| Formula | Symmetry | Case | Method | Result |
|---|---|---|---|---|
| cubic Na3KI4 | Pm-3m | Te_{I} (next to 6 Na), 1/16 substitution | r2SCAN meta-GGA | unit cell dimension a 6.650 Å; average distance from the dopant site to its 6 nearest neighbors 3.345 Å; volumetric strain based on volume per atom 0.351 % |
| hexagonal Ga2SeS | P-6m2 | Cd_{Ga} (next to 1 Ga and 3 Se), 1/16 substitution | PBE+D3(BJ) | unit cell dimension a 3.727 Å; lattice parameter c 15.33 Å; average distance from the dopant site to its 4 nearest neighbors 2.574 Å; volumetric strain based on volume per atom -0.276 % |